Simulation summary

Within PET-OMAD-S (machine-learned potential), CdZn3Si2O8 (R-3m) (remark: without LO-TO splitting) is found to have a highest phonon wavenumber at q = 0 (without LO–TO splitting) of 808 cm-1.
SrIn2O4 (Pnma) (-1.2% uniaxial deformation along [001]) was studied in GGA-PBEsol (remark: without LO-TO splitting), where its highest phonon wavenumber at q = 0 (without LO–TO splitting) equals 600 cm-1.
Ga2AlP2As (Imm2) was studied in GGA-PBEsol (remark: without LO-TO splitting), where its highest phonon wavenumber at q = 0 (without LO–TO splitting) equals 426 cm-1.
MgMoSe4 (C2/c) (+1.5% (010) biaxial strain) was studied in rVV10 (remark: without LO-TO splitting), where its highest phonon wavenumber at q = 0 (without LO–TO splitting) equals 311 cm-1.
TiNbCN (P4/mmm) was studied in GGA-PBEsol (remark: without LO-TO splitting), where its highest phonon wavenumber at q = 0 (without LO–TO splitting) equals 608 cm-1.
RhCu8 (I4/mmm) was studied in MACE-MPA-0 (machine-learned potential) (remark: without LO-TO splitting), where its highest phonon wavenumber at q = 0 (without LO–TO splitting) equals 214 cm-1.
Within GFN1-xTB (tight binding), Ga3BP4 (Pmm2) (remark: without LO-TO splitting) is found to have a highest phonon wavenumber at q = 0 (without LO–TO splitting) of 550 cm-1.
Within GGA-PBEsol, Sc2Cu2S2TeSe (Cm) (remark: without LO-TO splitting) is found to have a highest phonon wavenumber at q = 0 (without LO–TO splitting) of 311 cm-1.
W3Te4 (P6_3/m) (uniaxial [1-100] strain of +3%, laterally clamped) was studied in GGA-PBEsol (remark: without LO-TO splitting), where its highest phonon wavenumber at q = 0 (without LO–TO splitting) equals 205 cm-1.
Ta4Ni3 (P6/mmm) was studied in EAM (force field) (remark: without LO-TO splitting), where its highest phonon wavenumber at q = 0 (without LO–TO splitting) equals 337 cm-1.
BeGaAlSe4 (I-4) (+1.6% (001) biaxial strain) was studied in r²SCAN (remark: without LO-TO splitting), where its highest phonon wavenumber at q = 0 (without LO–TO splitting) equals 478 cm-1.
La2AgAuIn2Ga4 (C2) (+0.8% (001) biaxial strain) was studied in GGA-PBEsol (remark: without LO-TO splitting), where its highest phonon wavenumber at q = 0 (without LO–TO splitting) equals 228 cm-1.
HfTiNbAu (P4mm) was studied in GGA-PBEsol (remark: without LO-TO splitting), where its highest phonon wavenumber at q = 0 (without LO–TO splitting) equals 247 cm-1.
AgNO3 (R-3c) was studied in GGA-PBEsol (remark: without LO-TO splitting), where its highest phonon wavenumber at q = 0 (without LO–TO splitting) equals 1308 cm-1.
Within GFN1-xTB (tight binding), In2Ga2As3Sb (P3m1) (+1% biaxial strain in the (0001) plane, other dimensions held) (remark: without LO-TO splitting) is found to have a highest phonon wavenumber at q = 0 (without LO–TO splitting) of 240 cm-1.
B2PAs (Pmc2_1) was studied in GGA-PBEsol (remark: without LO-TO splitting), where its highest phonon wavenumber at q = 0 (without LO–TO splitting) equals 769 cm-1.